First-principles data

formula	symmetry	system	functional	calculated band gap [eV]
B11 AgTi	No. 129	(1 0 1) facet, film 8.1 angstroms in thickness	HISS	0.00
AgCuAl4	P3m1	-	HISS	0.00
BiGa4S8Sb3	No. 166	-	DFT-HSE06	0.00
BiInTe3	P21/m	-	HSE06+D3	0.85
ordered Cd0.4Zn0.6S	No. 5	-	vdW-DF3-opt2	1.37
cubic Li2S	-	(1 1 0) facet, film 16.1 angstroms in thickness	HSE06@PBE	4.47
Fe4NiPd2Pt2	-	(100) thin film, thickness t ≈ 11 Å (ordered-cell indices), Ag substitution at the outermost Pd sites	rMS-RPBEl	0.00
HfTe	No. 129	two-dimensional crystal, thickness of 2 layers	HSE06+D3(BJ)	0.00
Sb4Te3	No. 166	(11-20) facet, film 8.6 angstroms in thickness	DFT-HSE06	0.23
NbS8Zr3	No. 166	two-dimensional crystal, 1 ML	r²SCAN+rVV10	0.00
Cs2F6Ti	No. 225	(1 1 0) facet, film 9.5 angstroms in thickness	HISS+SOC	8.08
AgMg2Ni	No. 225	(1 1 0) facet, film 8.9 angstroms in thickness	HLE17	0.00